Ti₄Co₃Ni [R3̄m]; r2SCAN; minimum Ti–Co interatomic distance: 2.58 Å; minimum Ti–Ni interatomic distance: 2.59 Å
InSbSe [Cm]; r2SCAN+rVV10; minimum In–Se interatomic distance: 2.60 Å; minimum In–Sb interatomic distance: 2.83 Å; nearest-neighbour Sb–Sb distance: 2.84 Å
FeNi₆Sb [P6̄m2]; r2SCAN; nearest-neighbour Ni–Ni distance: 2.44 Å; minimum Fe–Ni interatomic distance: 2.55 Å; minimum Ni–Sb interatomic distance: 2.56 Å
ScNi₃Zn₂ [P6/mmm]; r2SCAN; minimum Ni–Zn interatomic distance: 2.39 Å; minimum Sc–Zn interatomic distance: 2.86 Å